## amorphous HfO₂ film surface with an areal OH density of 6.7/nm², reaction [C7H5O2]* + Hf(NMe2)4 → NMe2* + [C7H5O2]Hf(NMe2)3* (Hf(NMe2)4 = tetrakis(dimethylamido)hafnium) at a full inhibitor layer of benzoic acid (bound by PhCOOH + OH* → C7H5O2* + H2O; 5.0 per nm²), less one molecule per cell,, surface cell area 1.19 nm², p = 10 Pa
transition-state theory on rev-vdW-DF2//r²SCAN+rVV10 results
remark: not checked against measurements; from a constrained structure, not a true saddle; one patch of a glass that a learned potential made; the final products' energy is unknown; with estimated vibrations
log10 of the net rate per site in s⁻¹, ignoring competing reactions (150 °C): -49.1
log10 of the net rate per site in s⁻¹, ignoring competing reactions (250 °C): -41.2
log10 of the net rate per site in s⁻¹, ignoring competing reactions (350 °C): -35.8

## TiN(100) (clean surface), reaction TiBr4 → TiBr3* + Br* at a full inhibitor layer of butanethiol (bound by BuSH → C4H9S* + ½ H2; 5.6 per nm²), less one molecule per cell,, surface cell area 1.78 nm², p = 10 Pa
transition-state theory on r²SCAN+rVV10 results
remark: not checked against measurements; an unconfirmed saddle; the inhibitors move aside, over an unknown barrier; the reference layer relaxed to a lower form; with estimated vibrations
Arrhenius activation energy of the reaction from the adsorbed state (400 °C): 0.89 eV
log10 of the prefactor of the reaction from the adsorbed state in s⁻¹ (400 °C): 12.0
log10 of the rate constant of the reaction from the adsorbed state in s⁻¹ (400 °C): 5.4
log10 of the forward rate per site in s⁻¹, ignoring the reverse reaction (400 °C): -4.8

## methylated amorphous SiO2 (a model of SiOCH), with 2.8 Si-CH3 and 1.4 OH per nm², reaction O-[C3H9Si]* + Al(iBu)3 → O-Al(iBu)2* + [C3H9Si]iBu (Al(iBu)3 = triisobutylaluminium) at a full inhibitor layer of (dimethylamino)trimethylsilane (bound by SiMe3(NMe2) + H* → SiC3H9* + C2H7N; 0.7 per nm²), 1.45 nm² cell, gas at 10 Pa
transition-state theory on r²SCAN+rVV10 results
remark: not checked against measurements; one patch of a glass that a learned potential made; the slab may have a lower form; with estimated vibrations
log10 of the net rate per site in s⁻¹, ignoring competing reactions (150 °C): -16.3
log10 of the net rate per site in s⁻¹, ignoring competing reactions (250 °C): -14.0
log10 of the net rate per site in s⁻¹, ignoring competing reactions (350 °C): -12.3